Calculated properties

ZnB2C8N8 [P-3m1]
functional: r²SCAN+rVV10
average QTAIM charge of Zn: 1.46 e
average QTAIM charge of B: 2.14 e
average QTAIM charge of C: 0.62 e
average QTAIM charge of N: -1.33 e

Pd3BiSe [Imma]
functional: r²SCAN
average QTAIM charge of Pd: -0.12 e
average QTAIM charge of Bi: 0.65 e
average QTAIM charge of Se: -0.30 e

Y2PtIn [P4/mmm]
functional: r²SCAN
average QTAIM charge of Y: 1.63 e
average QTAIM charge of Pt: -2.00 e
average QTAIM charge of In: -1.26 e

Ag3Au7Al2 [P-1]
functional: r²SCAN
average QTAIM charge of Ag: 0.18 e
average QTAIM charge of Au: -0.62 e
average QTAIM charge of Al: 1.92 e

AgAl5Te8 [P-42m]
functional: r²SCAN+rVV10
average QTAIM charge of Ag: 0.12 e
average QTAIM charge of Al: 1.97 e
average QTAIM charge of Te: -1.24 e

SrNi5Sb3 [Cmcm]
functional: r²SCAN
average QTAIM charge of Sr: 1.41 e
average QTAIM charge of Ni: -0.19 e
average QTAIM charge of Sb: -0.16 e

CaY2AlN [P4/mmm]
functional: r²SCAN
average QTAIM charge of Ca: 1.30 e
average QTAIM charge of Y: 1.56 e
average QTAIM charge of Al: -2.39 e
average QTAIM charge of N: -2.03 e

SrAgIn3 [Cmcm]
functional: r²SCAN
average QTAIM charge of Sr: 1.41 e
average QTAIM charge of Ag: -0.75 e
average QTAIM charge of In: -0.22 e

Sc4PTe2S [P2/m]
functional: r²SCAN
average QTAIM charge of Sc: 1.60 e
average QTAIM charge of P: -2.08 e
average QTAIM charge of Te: -1.31 e
average QTAIM charge of S: -1.68 e

Ti3GeCN [P-3m1]
functional: r²SCAN
average QTAIM charge of Ti: 1.61 e
average QTAIM charge of Ge: -1.05 e
average QTAIM charge of C: -1.93 e
average QTAIM charge of N: -1.86 e

C28H40Cl4N2Nb [P1]
functional: r²SCAN+rVV10
average QTAIM charge of N: -1.30 e
average QTAIM charge of H: 0.02 e
average QTAIM charge of Nb: 2.38 e
average QTAIM charge of C: 0.06 e
average QTAIM charge of Cl: -0.57 e

Ti2NiIrCu2Ga2 [P-4m2]
functional: r²SCAN
average QTAIM charge of Ti: 1.43 e
average QTAIM charge of Ni: -0.86 e
average QTAIM charge of Ir: -1.63 e
average QTAIM charge of Cu: -0.31 e
average QTAIM charge of Ga: 0.13 e

SrSiN2 [Pna2_1]
functional: r²SCAN
average QTAIM charge of Sr: 1.49 e
average QTAIM charge of Si: 3.16 e
average QTAIM charge of N: -2.33 e

RuAgZn2 [P4/mmm]
functional: r²SCAN
average QTAIM charge of Ru: -0.43 e
average QTAIM charge of Ag: -0.22 e
average QTAIM charge of Zn: 0.33 e

WNiRhPt [I-4m2]
functional: r²SCAN
average QTAIM charge of W: 1.18 e
average QTAIM charge of Ni: 0.01 e
average QTAIM charge of Rh: -0.36 e
average QTAIM charge of Pt: -0.82 e

Ca3Ir4Ge13 [Pm-3n]
functional: r²SCAN
average QTAIM charge of Ca: 1.40 e
average QTAIM charge of Ir: -1.17 e
average QTAIM charge of Ge: 0.04 e

CsNi(CN)2Br [I4/mmm]
functional: r²SCAN
average QTAIM charge of Cs: 0.88 e
average QTAIM charge of Ni: 1.04 e
average QTAIM charge of C: 0.85 e
average QTAIM charge of N: -1.46 e
average QTAIM charge of Br: -0.68 e

YZrZn [Cmcm]
functional: r²SCAN
average QTAIM charge of Y: 1.40 e
average QTAIM charge of Zr: -0.02 e
average QTAIM charge of Zn: -1.38 e

Ba3TeSe2 [Immm]
functional: r²SCAN+rVV10
average QTAIM charge of Ba: 1.43 e
average QTAIM charge of Te: -1.39 e
average QTAIM charge of Se: -1.45 e

HfPd8In2 [C2/m]
functional: r²SCAN
average QTAIM charge of Hf: 1.87 e
average QTAIM charge of Pd: -0.41 e
average QTAIM charge of In: 0.72 e

La2WO6 [P2_12_12_1]
functional: r²SCAN
average QTAIM charge of La: 2.22 e
average QTAIM charge of W: 3.12 e
average QTAIM charge of O: -1.26 e

Ta4Al5 [I4/mmm]
functional: r²SCAN
average QTAIM charge of Ta: -0.32 e
average QTAIM charge of Al: 0.26 e

Zr2TaTe6 [C2/m]
functional: r²SCAN+rVV10
average QTAIM charge of Zr: 1.70 e
average QTAIM charge of Ta: 1.39 e
average QTAIM charge of Te: -0.80 e

C26H36B10O8 [P-1]
functional: r²SCAN+rVV10
average QTAIM charge of C: 0.18 e
average QTAIM charge of H: -0.13 e
average QTAIM charge of B: 0.93 e
average QTAIM charge of O: -1.18 e